First-principles data

When a (001) superlattice of rutile TiO2 and GeO2 (5 and 1 cation planes in turn, stress-free, space group C2/m, the ideal rutile cell's axes a ≤ b) is calculated with DFT-LDA (remark: the same calculation in r2SCAN+rVV10 missed its lab check; undoped rutile TiO2 comes out much too soft), the polar soft-mode frequency ω_SM along a is 81 cm⁻¹, the b-axis soft-mode frequency is 81 cm⁻¹, the frequency of the soft mode polarized along c is 111 cm⁻¹, the Δε_soft/ε_ion along a is 0.20, the soft-mode dielectric strength normalised to the sum over all polar phonons (E ∥ b) is 0.20 and the ratio of the soft-mode dielectric strength to the ionic permittivity along c is 0.55.

We ran r²SCAN+rVV10 on a wurtzite AlN(0001) capacitor with short-circuited Nb(110) electrodes (8 cation planes thick, bcc Nb strained to fit the film, abrupt single-domain model) (remark: not checked against measurements) and found that its E_⊥ in the film (normal to the film plane, negative if opposing P) is 3.2 MV/cm.

We ran r²SCAN+rVV10 on HF adsorbed at 3.1 nm⁻² on hydroxylated bixbyite Y₂O₃(111) bearing 3.1 bridge-bonded OH per nm² (1.94 nm² cell) (remark: a rebuilt layer, which a real surface needn't reach) and found that its shift of the vacuum level from the unmodified surface, relative to the potential deep in the slab is -0.41 eV.

When P at the Σ7 (21-30)[0001] symmetric tilt grain boundary in hcp Ru (substituting for Ru, 1.64 solute atoms per nm²) is calculated with r2SCAN meta-GGA (remark: the solute changed the boundary's structure), the nearest-neighbour P–Ru spacing (minimum) is 2.31 angstrom, the QTAIM (Bader) atomic charge of the P solute is -0.31 e and the additional expansion perpendicular to the boundary plane vs. the clean boundary is -0.11 angstrom.